According to PBE0-D3(BJ), gaseous Zn(iPr)2 has a μ of 0.30 D, an ε_HOMO of -6.17 eV, a calculated HOMO–LUMO gap of 5.81 eV, a ZPE correction to the electronic energy of 485.9 kJ mol⁻¹, a standard entropy S° at 298 K of 429 J/(mol K) and a harmonic wavenumber of the strongest infrared band of 3002 cm⁻¹. According to DFT-r2SCAN, V_O near the interface of Al2O3 with cation-terminated In0.5Ga0.5As(001) (3.3 Å into the amorphous Al2O3 from interface 2, the lower cation-terminated (001) face of In0.5Ga0.5As against Al2O3, at a site bonded to 3 Al, Fermi level at the VBM of In0.5Ga0.5As, against O2 molecules) (remark: one site in one model; not checked against measurements) has a defect formation energy E_f for q = +1 of 6.62 eV and a defect formation energy E_f for q = 0 of 6.87 eV. At the ωB97X-D3(BJ) level, gaseous FeS2⁻ (sextet, anion of: iron disulfide) shows a Fe Hirshfeld charge of 0.24 e, a partial charge per S atom (Hirshfeld) of -0.62 e, a Hirshfeld spin density on Fe of 3.95 and an integrated spin density on each S atom (Hirshfeld partitioning) of 0.52. At the DFT-r2SCAN level, a Zn atom (bonded to 4 O; 3.52 Å from the defect) at an O vacancy holding one H (charge -1; as H on metal; the missing O was bonded to 3 In and 1 Zn; nearest metals In at 1.7 Å, In at 2.3 Å, In at 2.5 Å, In at 2.5 Å and Zn at 3.5 Å) in a-InZnO (In:Zn = 1:1) (remark: such values missed their lab check; a learned potential made the glass; it may ionize in a larger cell; metals trap two of the electrons, and in HSE06 such forms are almost never as stable as charge +1) shows a C_Q (e²qQ/h) of ⁶⁷Zn of 24.5 MHz and a quadrupole asymmetry parameter η of 0.71. At the rev-vdW-DF2 on r2SCAN+rVV10 geometries level, single Pt atom on freestanding 1H-MoSe2 monolayer with an Se divacancy formed by removing the top and bottom Se atoms of one column (remark: the same calculation in r2SCAN+rVV10 missed its lab check; the top is a crossing of two electronic states) shows a ΔE_TS for atom permeation, referenced to the gas-phase atom of -3.99 eV and a transition-state energy for passing through the sheet, relative to an adatom on the pristine sheet of -1.05 eV. According to DFT-r2SCAN, the silicon–vacancy complex (Si_Zn–Va_Zn) in zinc oxide (ZnO) (in its lowest form at each charge) (remark: not checked against measurements) has a relaxation volume in charge state 0 of -3.5 Å³, a rate of change of formation energy with (001) in-plane biaxial tensile strain at charge 0 of 7 meV/%, a dE_f/dε for uniaxial stress ∥ [100] (ε > 0 in tension, q = 0, min. over orientations) of -14 meV/% and a strain sensitivity of the defect formation energy under [100] uniaxial tensile stress, signed maximum over orientations (q = 0) of 16 meV/%. At the ωB97X-D3(BJ) level, the transition state of the gas-phase reaction CoCp2 + Si(OH)4 → Co(OSi(OH)3)Cp + CpH (doublet path; second reactant: a molecular model of a silanol, in a model with no Si-H; surface modeled: silica) shows a breaking Co–C bond length of 2.21 Å, a breaking-bond Co-C MBO of 0.89, a breaking H–O bond length of 1.29 Å, a breaking-bond H-O MBO of 0.32, a r_Co–O (forming bond) of 1.90 Å and a MBO(Co···O) for the bond being formed of 0.54. According to PBE0-D3(BJ), the gas-phase reaction PMe3 + H2O → PMe2(OH) + CH4 (remark: not checked against measurements) has a 298 K reaction enthalpy of -34.9 kJ mol⁻¹ and an entropy of reaction at 298 K and 1 bar of 2 J/(mol K). At the r2SCAN+rVV10//rev-vdW-DF2 level, SiH2Cl2 adsorbed on Mo(110) (remark: the same calculation in rev-vdW-DF2 missed its lab check; some starts fell apart, so it may be short-lived) shows an adsorption energy (negative values indicate binding) of -2.87 eV and an E_form (ref. HCl(g), SiH4(g), H2(g)) of -4.54 eV. At the HSE06 on r2SCAN+rVV10 geometries level, polar o-Hf0.5Zr0.5O2 with 6.25% of the cations replaced by Ce ((111) film at -1% biaxial strain, one quasi-random Hf15Zr15Ce2O64 cell, uniform polarization reversal with oxygen crossing the cation planes, through Pbcm) shows a calculated E_gap (at the transition state) of 4.01 eV. According to r2SCAN+rVV10, the reaction Si-H + HF → Si-F + H2 of one molecule with one Si-H bond in amorphous Si46N32C26H28 (SiCN:H, [H] = 21 at.%) (at one 1.49 Å bond picked as typical, with the attacked Si bonded to H at 1.49, N at 1.81, C at 1.94 and C at 2.13 Å, and the leaving H to 1 Si, in the product) (remark: the glass is a bond-switching model) has a Bader charge on Si at the site of attack of 2.81 e and a Bader charge q of the F from the incoming molecule of -0.88 e. According to r2SCAN-D4//PBE0-D3(BJ), the gas-phase reaction CrO2Cl2 + HF → CrO2FCl + HCl (remark: not checked against measurements; the barrier from the reactants' complex may be much higher) has an enthalpy of activation at 298 K (one step, relative to separated reactants) of 54.3 kJ mol⁻¹. According to PBEsol on HSE06 geometries, a Ge dangling bond (backed by two Si and one Ge) (charge 0; spin moment 1 μB; 1.4 Å into the Si0.5Ge0.5 from the interface; nearest its centre are Ge at 0.0 Å, Si at 2.4 Å and Si at 2.4 Å) in a stack of relaxed Si0.5Ge0.5(001) capped with SiO2 (remark: atoms' shifts narrowly missed their lab check; one small model of the interface; the alloy is an ordered stand-in) has an initial-state contribution to the defect-induced Ge 2p binding-energy shift of an atom 0.0 Å from the defect's center of 0.07 eV, a defect-induced ΔE_B(Si 2p) (initial state, one atom 2.4 Å from the defect center, lower of 2 distinct values there) of -0.01 eV, a defect-induced Si 2p BE shift without final-state effects (one atom 2.4 Å from the defect center, higher signed value of the 2 site types there) of 0.06 eV, an initial-state contribution to the defect-induced Ge 2p binding-energy shift of an atom 2.4 Å from the defect's center of 0.04 eV, an initial-state ΔBE(O 1s) due to the defect (avg. of 2 atoms, 3.1 Å from defect center) of 0.01 eV and an initial-state contribution to the defect-induced Ge 2p binding-energy shift of an atom 3.4 Å from the defect's center of 0.04 eV. At the r2SCAN+rVV10 with HSE06 band edges level, carbon incorporated on the sulfur sublattice (C_S) in 2H-molybdenum disulfide in P6_3/mmc, no. 194 shows a (0/-) charge transition level above the VBM of 0.71 eV and a (0/-) charge transition level below the CBM of 0.76 eV. At the RPBE//rev-vdW-DF2 level, Ta(CH3O)2(NH3)* → Ta(CH3O)(NH3)* + CH3O* on TaN(10-11) (ε phase, N-term.) shows an E_a from the adsorbed reactant of 0.86 eV. At the DFT-PBEsol level, monoclinic Hf0.5Zr0.5O2, space group P21/c, doped with lutetium (6.25% of cation sites) and containing 1.56% compensating oxygen vacancies (clamped to the polar phase's (001) plane at 0% biaxial strain, in its own lowest orientation, one quasi-random Hf15Zr15Lu2O63 cell) (remark: not checked against measurements) shows a shortest lattice parameter of the pseudocubic cell of 5.045 Å, an intermediate pseudocubic lattice constant of 5.248 Å and a longest pseudocubic lattice constant of 5.290 Å. At the rev-vdW-DF2 level, OH adsorbed on Ni/Si-terminated NiSi(111) (1.16 nm² cell) (remark: not checked against measurements) shows an average formation energy per adsorbate at a coverage of 0.9 nm⁻², relative to gas-phase H2O and H2 of -1.39 eV, an average formation energy per adsorbate at a coverage of 3.5 nm⁻², relative to gas-phase H2O and H2 of -1.34 eV, an average formation energy per adsorbate at a coverage of 5.2 nm⁻², relative to gas-phase H2O and H2 of -1.27 eV, an average formation energy per adsorbate at a coverage of 6.9 nm⁻², relative to gas-phase H2O and H2 of -1.21 eV, an average formation energy per adsorbate at a coverage of 8.6 nm⁻², relative to gas-phase H2O and H2 of -1.13 eV and an average formation energy per adsorbate at a coverage of 10.4 nm⁻², relative to gas-phase H2O and H2 of -1.03 eV. According to r2SCAN+rVV10, tricarbonyl(trimethylenemethane)ruthenium adsorbed on a full inhibitor layer of butanoic acid (bound by nPrCOOH + NH2* → C4H7O2* + NH3; 4.3 per nm²), less one molecule per cell, on amorphous Si3N4 with 4.3 NH2 and 4.3 NH per 100 Å² of surface (1.16 nm² cell) (remark: one patch of a glass that a learned potential made; the slab has a lower form) has a shortest hydrogen–oxygen distance, from the molecule to an inhibitor of 2.49 Å, a height of the precursor's Ru relative to the undisturbed layer's topmost non-H atom of 1.0 Å and a net QTAIM (Bader) charge of the adsorbed species of 0.00 e. At the r2SCAN+rVV10 level, tricarbonyl(cycloheptatriene)molybdenum adsorbed on a full inhibitor layer of acetic acid (bound by AcOH → C2H3O2* + ½ H2; 7.4 per nm²), less one molecule per cell, on clean W(110) (1.48 nm² cell) (remark: not checked against measurements) shows a molecular adsorption energy (negative if bound) of -0.54 eV. At the transition-state theory on r2SCAN+rVV10 level, the reaction [C5H7O2]* + HfCl4 → Cl* + [C5H7O2]HfCl3* at a full inhibitor layer of acetylacetone (enol) (bound by Hacac + OH* → C5H7O2* + H2O; 3.6 per nm²), less one molecule per cell, on non-crystalline Al2O3 with 7.2 surface OH groups per square nanometer (1.11 nm² cell, gas at 10 Pa) (remark: not checked against measurements; a lower path may exist; from a constrained structure, not a true saddle; one patch of a glass that a learned potential made; the slab has a lower form; the top lies beyond the product, and no barrier on the way was located; the top may be a constrained point on the way into the layer; with estimated vibrations) shows a log10 of the prefactor of the reaction from the adsorbed state in s⁻¹ at 250 °C of 13.1. At the DFT-HSE06 level, orthorhombic Pca2_1 ZrO2 doped with Sn on 6.25% of the cation sites, with uncompensated vacancies on 3.12% of the O sites (stress-free, one quasi-random Zr30Sn2O62 cell) (remark: not checked against measurements) shows a unit-cell dimension a of 5.293 Å, a unit-cell edge b of 5.046 Å and a lattice parameter c of 5.101 Å. According to RPBE on rescaled r2SCAN geometries, a suspended 1.64 nm diameter [100]-oriented nanowire of cobalt disilicide (CoSi2) in Fm-3m, no. 225 (90 atoms per repeat, as Co30Si60, 300 K, current along the wire) (remark: not checked against measurements; partly reconstructed from the ideal cut; the k-mesh may miscount a channel) has a ballistic conductance G_b of 7.00 G₀, a ballistic conductance per unit cross-sectional area of 0.249 ×10¹⁵ S/m², a bulk-normalized ballistic conductance per area of 0.317 and a CRTA conductivity divided by the bulk value at identical τ of 0.0970. According to HSE06 ΔSCF on r2SCAN geometries, a Ga atom (neighbours O at 1.83, 1.85 and 1.87 Å; H at 1.63 Å; nearest metal Ga at 3.10 Å; 1.63 Å from the defect) at an O vacancy holding one H (charge +1; as H on metal; the missing O was bonded to 1 Ga and 2 Zn; nearest metals Ga at 1.7 Å, Zn at 1.8 Å, Zn at 2.4 Å, Zn at 3.3 Å and Zn at 3.4 Å) in InGaZnO4 (amorphous, low density, 5.53 g/cm³) (remark: not checked against measurements; a learned potential made the glass; without the cell's charged background, about 0.2 eV higher per unit of positive charge) has a core-electron binding energy shift ΔCEBE of Ga 2p from the Ga mean in the defect-free film of 0.49 eV. According to r2SCAN with half a core hole, the O atom (of those within 4 Å) whose 1s level changes most at an O vacancy (charge +2) in amorphous 4:1:1 indium-gallium-zinc oxide (remark: such values missed their lab check; a learned potential made the glass; some sites include a lasting rearrangement of the glass) has a 1σ spread in the O K-edge centroid shift across 16 sites of 0.34 eV, a change in centroid energy of an atom's O K-edge absorption on introducing the defect, averaged over the 3 sites with a first coordination shell of 2 In and 1 Ga of -0.16 eV, a shift of the centroid of the O K-edge absorption (relative to the same atom without the defect, mean over the 3 sites where it's bonded to 2 In, 1 Ga and 1 Zn) of -0.21 eV and a shift of the centroid of the O K-edge absorption (relative to the same atom without the defect, mean over the 3 sites where it's bonded to 3 In) of -0.28 eV.